Simulation summary

[HSE06] β-Ga2O3 in C2/m, vanadium (V, which isn't a vacancy) on Ga's site, on the Ga site with 4 O neighbours at a mean 1.84 Å, net spin 0 μB at charge +2 and 1 μB at charge +1, in a metastable form at charge +1 (remark: such barriers missed their lab check, and real ones can be far lower): classical capture barrier from the configuration-coordinate curves (electron capture at charge +2) = 0.18 eV, Marcus capture barrier (electron capture at charge +2) = 0.19 eV